Calculated properties

formula & space group & system & method & remark & result \\
\hline
W$_{8}$Ge$_{2}$GaSi$_{13}$ & No. 107 & near configuration & r2SCAN & - & N(E) within ~0.4 eV of E$_{F}$ 0.191 states/eV per atom \\
Ta2CrRu & Fm-3m & Cu substituting for Ru, 1 in 8 & r²SCAN+rVV10 & - & N(E) within ~0.4 eV of E$_{F}$ 0.379 states/eV per atom \\
Pd$_{9}$AuSn$_{2}$ & No. 123 & neutral point defect Sn$_\text{Pd}$ (site 1 of 4), 24-atom supercell & LDA & - & N(E) within ~0.4 eV of E$_{F}$ 0.592 states/eV per atom \\
MnFe$_{2}$Co$_{3}$Ni$_{6}$ & No. 10 & - & r2SCAN & - & N(E) within ~0.4 eV of E$_{F}$ 0.686 states/eV per atom; spin polarization ratio near the Fermi energy -54.48 %; max. atomic spin moment m$_{s}$ 3.495 Bohr magnetons \\
BaAuIn3 & I4mm & neutral Ba-on-In antisite (4-fold site), 25-atom cell & r2SCAN & - & N(E) within ~0.4 eV of E$_{F}$ 0.388 states/eV per atom \\
Hf$_{4}$Co$_{2}$CuRh & No. 123 & - & PBEsol & doubtful: the cells may be in different spin or electronic states, so their differences needn't come from the stated change & N(E) within ~0.4 eV of E$_{F}$ 0.903 states/eV per atom \\
TiNbC & No. 160 & neutral point defect Ti$_\text{i}$, 24-atom supercell & r2SCAN & - & N(E) within ~0.4 eV of E$_{F}$ 0.579 states/eV per atom \\
Ti16Nb4C15N & Cm & - & HSE06 & - & N(E) within ~0.4 eV of E$_{F}$ 0.288 states/eV per atom \\
SrLaRu$_{2}$Ge$_{2}$ & No. 99 & neutral point defect Ru$_\text{La}$, 24-atom supercell & LDA & - & N(E) within ~0.4 eV of E$_{F}$ 0.783 states/eV per atom \\
Zr$_{4}$PdPt$_{3}$Ge$_{4}$ & No. 6 & - & r2SCAN & - & N(E) within ~0.4 eV of E$_{F}$ 0.248 states/eV per atom; enthalpy of mixing ΔH$_{mix}$ from the Pnma end members ZrPtGe and ZrPdGe -3.009 meV/atom \\
CrFeIr$_{2}$ & No. 25 & point defect Mn$_\text{Cr}$, sublattice concentration 1/8 & PBEsol & doubtful & N(E) within ~0.4 eV of E$_{F}$ 0.887 states/eV per atom; spin polarization ratio near the Fermi energy 1.35 %; total spin moment per cell 2.464 Bohr magnetons; max. atomic spin moment m$_{s}$ 1.714 Bohr magnetons \\
BaNb$_{4}$O$_{6}$ & No. 123 & - & vdW-DF3-opt1 & - & N(E) within ~0.4 eV of E$_{F}$ 0.270 states/eV per atom \\